We ran r2SCAN+DMFT at 600 K, paramagnetic on CuNi3O6 in Cmmm, #65 and found that its instantaneous local moment (DFT+DMFT) is 1.318 Bohr magnetons and its energy gap from paramagnetic DMFT is 0.0 eV.

When Cu3Mo2O9 in P-1, #2 is calculated with r2SCAN+DMFT at 600 K, paramagnetic, the instantaneous local moment (DFT+DMFT) is 0.932 Bohr magnetons and the long-time μ_loc (DMFT) is 0.83 Bohr magnetons.

We ran PBEsol+DMFT at 600 K, paramagnetic on MgTa2N3 in P63/mcm, #193 and found that its instantaneous local moment (DFT+DMFT) is 1.54 Bohr magnetons, its long-time μ_loc (DMFT) is 0.00 Bohr magnetons and its energy gap from paramagnetic DMFT is 0.0 eV.

We ran PBEsol+DMFT at 600 K, paramagnetic on Ti4MoN4 in I4/m, #87 and found that its instantaneous local moment (DFT+DMFT) is 1.703 Bohr magnetons, its long-time μ_loc (DMFT) is 0.10 Bohr magnetons and its energy gap from paramagnetic DMFT is 0.0 eV.